First-principles data

cubic Nb6VAl [Pm-3] was studied in DFT-r2SCAN, where its B0 equals 168 GPa.